Calculated properties

PBE gives tetragonal ordered HgSe₀.₅Te₀.₅ (space group No. 115) (+1.8% [110]/[001] shear strain) (remark: without LO-TO splitting) a highest optical phonon frequency at Γ of 136 cm^-1.
SevenNet-l3i5 (machine-learned potential) gives tetragonal Nb1 O2 S2 Y1 (space group No. 115) (remark: without LO-TO splitting) a highest optical phonon frequency at Γ of 390 cm^-1.
GFN1-xTB (tight binding) gives a freestanding sheet of Mo1 Se2 (-1.5% in-plane biaxial strain) (remark: without LO-TO splitting) a highest optical phonon frequency at Γ of 308 cm^-1.
PET-OMat-S (machine-learned potential) predicts that CrFe3Si4 (space group R3) (remark: without LO-TO splitting) has a highest optical phonon frequency at Γ of 468 cm^-1.
PBE predicts that a freestanding sheet of Hf1 Se1 Te1 (+2.4% in-plane biaxial strain) (remark: without LO-TO splitting) has a highest optical phonon frequency at Γ of 194 cm^-1.
PET-OMat-S (machine-learned potential) predicts that B2 TiNi (space group Pm-3m) (remark: without LO-TO splitting) has a highest optical phonon frequency at Γ of 203 cm^-1.
MACE-MPA-0 (machine-learned potential) gives tetragonal Ba2 Nb1 O6 Ru1 (space group No. 123) (remark: without LO-TO splitting) a highest optical phonon frequency at Γ of 568 cm^-1.
MACE-MPA-0 (machine-learned potential) predicts that trigonal Al2 La1 O6 Sc1 (space group No. 164) (remark: without LO-TO splitting) has a highest optical phonon frequency at Γ of 786 cm^-1.
rigid-ion Morse (force field) gives Ruddlesden-Popper Ba₂SnO₄ (under biaxial strain of +1.5% in the (001) plane) (remark: without LO-TO splitting) a highest optical phonon frequency at Γ of 632 cm^-1.
PBE predicts that a freestanding sheet of Cd1 I2 (remark: without LO-TO splitting) has a highest optical phonon frequency at Γ of 139 cm^-1.
PBEsol gives hcp Ru (space group P63/mmc) (remark: without LO-TO splitting) a highest optical phonon frequency at Γ of 267 cm^-1.
PET-MAD-S 1.6+D3(BJ) (machine-learned potential) gives monoclinic ordered InTe₀.₃₇₅Se₀.₃₇₅S₀.₂₅ (space group No. 6) (remark: without LO-TO splitting) a highest optical phonon frequency at Γ of 285 cm^-1.
PET-OMat-S (machine-learned potential) gives tetragonal Co2 Nb1 Ru1 (space group No. 123) (remark: without LO-TO splitting) a highest optical phonon frequency at Γ of 230 cm^-1.
LDA gives CdI2-type PtSe₂ (under biaxial strain of +3% in the (0001) plane) (remark: without LO-TO splitting) a highest optical phonon frequency at Γ of 216 cm^-1.
PET-MAD-S 1.6 (machine-learned potential) gives cubic Au1 Cd1 Mg1 Sn1 (space group No. 216) (remark: without LO-TO splitting) a highest optical phonon frequency at Γ of 146 cm^-1.
PET-MAD-S 1.6+D3(BJ) (machine-learned potential) predicts that monoclinic InSe (space group No. 12) (+3.6% biaxial strain parallel to (001), zero out-of-plane strain) (remark: doubtful: it relaxed to a cell whose proportions differ from the given one's by over 8%; without LO-TO splitting) has a highest optical phonon frequency at Γ of 205 cm^-1. As measured, unstrained InSe (γ (3R), R3m) has a highest zone-centre phonon of 225 cm⁻¹ (single crystal, A1 nonpolar mode, Raman scattering).